First-principles data

a-SiO2 with a surface OH coverage of 4.1 per nm², reaction O-H* + MoOCl4 → O-MoOCl3* + HCl at a full inhibitor layer of bis(dimethylamino)dimethylsilane (bound by SiMe2(NMe2)2 + H* → SiC4H12N* + C2H7N; 2.1 per nm²), less one molecule per cell,, 1.45 nm² cell, gas at 10 Pa
functional: transition-state theory on HSE06-D3(BJ)//r²SCAN+rVV10
remark: not checked against measurements; its electronic state is in doubt; one patch of a glass that a learned potential made; the adsorbed precursor is ionized, so this holds only at about one per cell; the reference layer relaxed to a lower form; the slab has a lower form; with estimated vibrations
log10(r_net / s⁻¹) per site at 250 °C, competing reactions neglected: -1.9
log10(r_net / s⁻¹) per site at 400 °C, competing reactions neglected: -1.5
log10(r_net / s⁻¹) per site at 550 °C, competing reactions neglected: -1.1

a-Si3N4 with an areal density of 4.3 per nm² for NH2 and 4.3 per nm² for NH, reaction N-H* + Ru(EtCp)2 → N-Ru(EtCp)* + EtCpH (Ru(EtCp)2 = bis(ethylcyclopentadienyl)ruthenium) at a full inhibitor layer of HCOOH (bound by HCOOH + NH2* → CHO2* + NH3; 4.3 per nm²), 1.16 nm² cell, gas at 10 Pa
functional: transition-state theory on r²SCAN+rVV10
remark: not checked against measurements; its edge-sharing tetrahedra may be unusually reactive; one patch of a glass that a learned potential made; the slab has a lower form; with estimated vibrations
log10(r_net / s⁻¹) per site at 150 °C, competing reactions neglected: -23.4
log10(r_net / s⁻¹) per site at 250 °C, competing reactions neglected: -19.1
log10(r_net / s⁻¹) per site at 350 °C, competing reactions neglected: -16.2

clean (110) facet of W, reaction HfI4 → HfI3* + I* at a full inhibitor layer of 3-hexyne (bound by hexyne → C6H9* + ½ H2; 3.4 per nm²), less one molecule per cell,, 1.48 nm² cell, gas at 10 Pa
functional: transition-state theory on optB88-vdW//r²SCAN+rVV10
remark: not checked against measurements; an unconfirmed saddle; with estimated vibrations
log10(r_net / s⁻¹) per site at 150 °C, competing reactions neglected: 4.0
log10(r_net / s⁻¹) per site at 250 °C, competing reactions neglected: 3.4
log10(r_net / s⁻¹) per site at 350 °C, competing reactions neglected: 0.7

a-Al2O3 with a surface OH coverage of 7.2 per nm², reaction O-H* + Si2H6 → O-SiH2(SiH3)* + H2, 1.11 nm² cell, gas at 10 Pa
functional: transition-state theory on HSE06-D3(BJ)//r²SCAN+rVV10
remark: r2SCAN+rVV10 missed its lab check on sticking probabilities; includes a surface proton's move; one patch of a glass that a learned potential made; the slab has a lower form; with estimated vibrations
log10(r_net / s⁻¹) per site at 150 °C, competing reactions neglected: -4.8
log10(r_net / s⁻¹) per site at 250 °C, competing reactions neglected: -4.0
log10(r_net / s⁻¹) per site at 350 °C, competing reactions neglected: -3.5
log10(r_net / s⁻¹) per site at 450 °C, competing reactions neglected: -3.1